{"formula": "Ga₄PAsSb₂", "sg": "Pmm2", "case": "+1.5% uniaxial strain along [010]", "xc": "HSE06", "computed smallest direct gap [eV]": 0.619, "energy relative to the unstrained cell [meV/atom]": 1.857, "uniaxial stress, positive in tension [GPa]": 1.566}
{"formula": "Th2NAsO", "sg": "P3m1", "case": "+1% biaxial strain in the (0001) plane", "xc": "HSE06", "computed smallest direct gap [eV]": 1.815}
{"formula": "HgZn3Se2Te2", "sg": "P3m1", "case": "+3% uniaxial strain along [11-20]", "xc": "HSE06", "computed smallest direct gap [eV]": 0.493}
{"formula": "BaSn2S3", "sg": "I4/mmm", "xc": "PBEsol", "computed smallest direct gap [eV]": 0.272}
{"formula": "ordered SnS₀.₄Se₀.₆", "sg": "I4/mmm", "case": "on the lattice of Pb5S2Se3", "xc": "CAM-B3LYP+SOC", "computed smallest direct gap [eV]": 2.446}
{"formula": "magnesium cyanamide", "sg": "R3̄m", "case": "+2.25% biaxial strain in the (0001) plane", "xc": "HSE06", "computed smallest direct gap [eV]": 5.710, "energy relative to the unstrained cell [meV/atom]": 5.558, "mean in-plane stress, positive in tension [GPa]": 3.732}
{"formula": "Rb2HgSnTe4", "sg": "I-42m", "xc": "HSE06", "computed smallest direct gap [eV]": 1.064}
{"formula": "B₃P₂Sb", "sg": "Imm2", "xc": "r2SCANh", "computed smallest direct gap [eV]": 1.492}
{"formula": "Ba2Sn3O8", "sg": "C2/m", "case": "+1.5% biaxial strain in the (001) plane, other dimensions held", "xc": "HSE06", "computed smallest direct gap [eV]": 4.253, "energy relative to the unstrained cell [meV/atom]": 4.878, "mean in-plane stress, positive in tension [GPa]": 3.124}
{"formula": "B4N3P", "sg": "Cm", "case": "-1.5% biaxial strain in the (001) plane", "xc": "GW (G0W0@r2SCAN)", "computed smallest direct gap [eV]": 2.107}
{"formula": "zinc silicon nitride", "sg": "I4̄2d", "case": "+2% biaxial strain in the (110) plane, other dimensions held", "xc": "LDA+U", "computed smallest direct gap [eV]": 3.562}
{"formula": "Ba4RhAsBrCl", "sg": "P2/m", "xc": "LDA (VWN)", "computed smallest direct gap [eV]": 0.948}